{"compound": "a-SiO2 with a surface Si-CH3 concentration of 4.1 × 10¹⁴ cm⁻²", "system": "etch step (*O)2Si(CH3)2 + H2O(g) → (*O)Si(CH3)2(OH) + *OH (H2O breaking the Si-O back bond), fourfold-coordinated Si, initially 1.64/1.65 Å from its O neighbors and 1.84/1.85 Å from its C neighbors, 1.64 Å bond dissociates, 1.45 nm² simulation cell", "method": "r²SCAN+rVV10", "remark": "not checked against measurements; one patch of a glass that a learned potential made; one site of one small amorphous model", "adsorption energy before reaction (negative if bound) [eV]": -0.43, "reaction energy (from the separated reactants to the product, at the best site found) [eV]": -0.83}
{"compound": "SrTiO3-based perovskite alloy with 1 Ga on the Ti sublattice and 1 F on the O sublattice per 4 formula units", "system": "most favorable arrangement found, cell and ions relaxed, space group Pm, pseudo-cubic axes with a ≤ b ≤ c, monodomain fixed-strain response at 0 K", "method": "r²SCAN+rVV10 with PBEsol's Born charges and ε∞", "remark": "this method missed its lab check; the cell is polar, so this may be a frozen ferroelectric's response; omits the quantum motion that keeps real SrTiO3 non-polar", "mean static permittivity": 75.7, "static permittivity along a": 81.4, "static permittivity along b": 71.4, "static permittivity along c": 74.4}
{"compound": "InGaZnO4", "space_group": "P2/m, monoclinic", "system": "complex formed by a H interstitial and an O interstitial (H(i)–O(i)), ordered cation arrangement, net magnetization 0 μB (q = +1), 1 μB (q = 0), local-minimum rather than ground-state structure for q = +1", "method": "DD-r²SCAN", "remark": "a lower electronic state was found; one charge is never the lowest (negative U); one vibration describes it poorly; such values missed their lab check", "Huang Rhys factor (charge +1, from the geometry of charge 0)": 73, "effective phonon energy (charge +1, along the +1/0 configuration coordinate) [meV]": 44, "effective phonon energy (charge 0, along the +1/0 configuration coordinate) [meV]": 29}
{"compound": "intermediate in the aqueous cleavage of the Si-C bond of SiF3-CH3 (a cluster model of a low-k organosilicate) by OH⁻ with N(CH3)4⁺", "system": "3 further explicit waters, etchant at 1 mol/L, its parts already together, associative path; at this point: adduct", "method": "ωB97M-V/SMD//B3LYP-D4", "Si-C Wiberg bond order (bond to the leaving group)": 0.77, "intrinsic atomic orbital charge on the central Si [e]": 1.91, "intrinsic atomic orbital charge on the leaving C [e]": -0.94, "Si-O Wiberg bond order (new bond)": 0.68}
{"compound": "Sr3In4Pb", "space_group": "Cmcm, orthorhombic", "system": "crystal structure from r²SCAN, cell edges a, b, c in order of increasing length", "method": "DFT-r2SCAN", "mean Fermi velocity [×10⁵ m/s]": 5.12}
{"compound": "O at the asymmetric 35.4° grain boundary (1 -4 1)/(-11 -4 5) (Σ27) in bcc Mo", "system": "energetically lowest configuration sampled, 1.58 solute atoms per square nanometre", "method": "RPBE", "remark": "not checked against measurements; the solute changed the boundary's structure", "segregation energy from its most stable site in bulk Mo (negative if bound) (mean per solute atom) [eV]": -2.55}
{"compound": "Ge", "space_group": "Fd-3m", "system": "interstitial Cr at the intrinsic stacking fault on (111), charge +1, relative to its lowest site in the bulk", "method": "PBEsol on rescaled r²SCAN geometries (VASP)", "remark": "not checked against measurements", "site energy (1.6 Å from the fault's middle, beside 6 Ge) [eV]": -0.018}
{"compound": "isolated neutral B–Tl atom pair", "system": "pair energy minus the sum of the isolated-atom energies, lowest state found", "method": "scalar-relativistic Hartree-Fock", "remark": "not checked against measurements", "interaction energy (0.2 Å apart) [eV]": 6431.9, "interaction energy (0.25 Å apart) [eV]": 3991.0, "interaction energy (0.3 Å apart) [eV]": 2633.6, "interaction energy (0.35 Å apart) [eV]": 1792.6, "interaction energy (0.4 Å apart) [eV]": 1257.3, "interaction energy (0.45 Å apart) [eV]": 909.9}
{"compound": "amorphous HfO2 between TaN(001) electrodes with 4.8 more O per nm²", "system": "mean line of the regular O atoms 3 to 5.5 Å from the metal in the amorphous HfO2 in a stack", "method": "r²SCAN ΔSCF", "remark": "one small model of the interface; the stack has a lower, rebuilt form; the oxide's binding energies are probably too high", "core-level O 1s binding energy (from the Fermi level, calibrated to one measured line) [eV]": 531.04}
{"compound": "La_Zr–V_O pair at the 180° (100) DW in polar o-phase ZrO2 (Pca2_1)", "system": "with the tetragonal pattern reversed and the polar layers in register, charge +1, defect at (0, 0, 0) and (0.25, -0.25, -0.25) of the non-polar parent's cell, 3-fold O site, one defect per 51 Å² of wall, wall moving with oxygen crossing the cation plane", "method": "r²SCAN on r²SCAN+rVV10 geometries", "remark": "not checked against measurements", "barrier for the same area of wall without the defect [eV]": 0.071}
{"compound": "diamond cubic Si", "space_group": "Fd-3m", "system": "interstitial O, charge 0, C2 symmetry, local vibrational mode: the 2nd highest of 2, mostly of atoms other than the defect's O", "method": "PBEsol at r²SCAN's lattice", "harmonic wavenumber (64-site cell, one k-point) [cm-1]": 606}
{"compound": "monoclinic ZrO2", "space_group": "P21/c, monoclinic", "system": "Ge substituting for Zr (Ge(Zr)), spin magnetic moments of 1 and 0 μB in charge states +1 and 0, respectively", "method": "DFT-r2SCAN", "remark": "such energies were too low in their lab check", "vertical emission energy if radiative (electron capture at charge +1) [eV]": 3.16}
{"compound": "an interstitial O2 molecule in amorphous In-Ga-Zn oxide (In:Ga:Zn = 1:1:2)", "system": "at a site beside a void where it rests at charge 0 as a triplet O2 molecule, with O bonded to no metal, and O bonded to no metal", "method": "DFT-r2SCAN", "remark": "a learned potential made the glass; not checked against measurements, and a related check on crystals missed; one site in one model; includes a lasting rearrangement of the glass", "transition level below conduction band (0/-2) [eV]": 0.73, "transition level below conduction band (0/-1) [eV]": 0.65, "transition level below conduction band (-1/-2) [eV]": 0.80}
{"compound": "IrCl⁺ + H + 2e⁻ channel in electron ionization of gaseous IrHCl", "method": "B2GP-PLYP-D3(BJ)//ωB97X-D3(BJ)", "remark": "not checked against measurements", "thermochemical threshold energy at 0 K [eV]": 11.91}
{"compound": "(111) surface of platinum carrying 0.9 F per nm² on the terrace", "system": "etch step *PtF + *F → PtF2(g) (the Pt is an adatom, and takes F from the terrace), simulation cell with a 1.07 nm² cross-section parallel to the surface", "method": "RPBE//r²SCAN+rVV10", "remark": "not checked against measurements; its electronic state is in doubt; the open-shell product is less sure", "reaction energy (to the separated products) [eV]": 1.71, "desorption energy of the gaseous product (from its lowest adsorbed form found) [eV]": 1.48}
{"compound": "hexagonal La2O3", "space_group": "P-3m1, trigonal", "system": "Ni substituting for La (Ni(La)), ground-state configuration in each charge state", "method": "DFT-HSE06", "remark": "the supercell may bias an open shell's anisotropy; not checked against measurements", "lowest principal value of the elastic dipole (positive if it expands the crystal) (charge -2, Fermi level at the valence band top) [eV]": 0.7, "middle principal value of the elastic dipole (positive if it expands the crystal) (charge -2, Fermi level at the valence band top) [eV]": 7.0, "highest principal value of the elastic dipole (positive if it expands the crystal) (charge -2, Fermi level at the valence band top) [eV]": 8.1}
{"compound": "reaction Rh(EtCp)* → Rh(cyclo[C(CHCH3)CHCHCHCH])* + H* on Rh(111) precovered with 4.0 N per nm²", "system": "1.01 nm² of surface per periodic cell", "method": "r²SCAN+rVV10//rev-vdW-DF2", "remark": "the same calculation in rev-vdW-DF2 missed its lab check on clean surfaces' barriers; the slab's lower magnetic state isn't used", "activation barrier from the adsorbed reactant [eV]": 0.99, "reverse activation barrier from the separately adsorbed products [eV]": 0.69}
{"compound": "lattice diffusion of Ir in Ir", "method": "RPBE+D4", "remark": "the same calculation in r2SCAN missed its lab check", "activation energy including any defect formation [eV]": 5.40}
{"compound": "gaseous PdF4", "system": "name: palladium tetrafluoride", "method": "B2GP-PLYP-D3(BJ)//ωB97X-D3(BJ)", "remark": "not checked against measurements; the double hybrid and the other functionals disagree; an electronic state is unsure", "vertical ionization energy [eV]": 14.60}
{"compound": "amorphous Ga-Zn-O with Ga:Zn = 1:2", "system": "metal with the most spin at an O vacancy (charge +1)", "method": "DFT-r2SCAN", "remark": "not checked against measurements; a learned potential made the glass; this method's Ga and In couplings were 30 to 70% too small in two measured radicals; the isotropic part lacks core polarization; such forms are almost never the stable ones; some sites may ionize in a larger cell", "isotropic ⁶⁹Ga hyperfine coupling (mean over 18 sites where that is Ga) [MHz]": 1701, "isotropic ⁶⁹Ga hyperfine coupling (lowest of 18 sites where that is Ga) [MHz]": 816, "isotropic ⁶⁹Ga hyperfine coupling (highest of 18 sites where that is Ga) [MHz]": 3578, "scatter (1σ) of the isotropic ⁶⁹Ga hyperfine coupling (over 18 sites where that is Ga) [MHz]": 643, "isotropic ⁶⁹Ga hyperfine coupling (mean over the 13 sites where it's bonded to 3 O) [MHz]": 1661, "isotropic ⁶⁹Ga hyperfine coupling (mean over the 5 sites where it's bonded to 4 O) [MHz]": 1804}
{"compound": "Si adatom on the terminating Si layer of R-3m-phase CaSi2(0001)", "system": "ideal bulk truncation, energetically most favorable termination", "method": "DFT-r2SCAN", "remark": "not checked against measurements; this ideal face wouldn't be stable in equilibrium", "effective formation energy (against the bulk, stoichiometric crystal at 300 °C) [eV]": 0.16}
{"compound": "gas-phase reaction GaMe2(nPr) → GaHMe2 + propene", "method": "CCSD(T)//PBE0-D3(BJ)", "remark": "not checked against measurements", "reaction enthalpy at 298 K [kJ/mol]": 102.7}
{"compound": "reaction Ni(Me-amd)2* → Ni(CH3NC(CH2)NCH3)(Me-amd)* + H* on Si-terminated NiSi2(111)", "system": "Me-amd: N,N'-dimethylacetamidinate", "method": "r²SCAN+rVV10//rev-vdW-DF2", "remark": "the same calculation in rev-vdW-DF2 missed its lab check", "activation barrier from the adsorbed reactant [eV]": 0.94, "energy of the transition state relative to the gas-phase reactant [eV]": -3.35}
{"compound": "amorphous multicomponent oxide with In, Ga and Zn cations in a mole ratio of 2:3:1", "system": "O atom (neighbours Ga at 1.87 Å (which has 4 O), Ga at 1.88 Å (4 O), Zn at 2.03 Å (4 O); 2.4 Å from the defect) at interstitial H (charge 0; as H on metal; nearest metals Zn at 1.8 Å, Ga at 2.2 Å, In at 2.5 Å, Ga at 3.2 Å and Ga at 3.4 Å)", "method": "DFT-r2SCAN", "remark": "a learned potential made the glass; the structure isn't a minimum in HSE06; this form is never the stable one in HSE06", "net s spin on the atom (in its PAW sphere) [electrons]": 0.003, "net p spin on the atom (in its PAW sphere) [electrons]": 0.045}